GeTi2O6 (C222) by PBE+U → CBM effective mass 1.54 m_0
tetragonal Zr3Sr2BaO9 (P4/mmm, #123) by PBEsol → CBM effective mass 0.48 m_0
monoclinic ZrHfO4 (Pc, #7), at 4 gigapascals by rVV10 → CBM effective mass 1.41 m_0
trigonal Mo3WS3Se5 (P3m1, #156), biaxially strained by +0.8% in the (0001) plane by rev-vdW-DF2 (remark: doubtful: the gap is so narrow that the bands may be inverted) → CBM effective mass 0.69 m_0
Mg2PI (R3m) by PBE+D3 → CBM effective mass 0.19 m_0
orthorhombic Zr3HfS8 (Pmm2, #25) by PBE → CBM effective mass 0.19 m_0
tetragonal AlInO3 (I4/mcm, #140) by r2SCAN → CBM effective mass 0.25 m_0
orthorhombic CrMoO6 (Amm2, #38) by rev-vdW-DF2 → CBM effective mass 0.89 m_0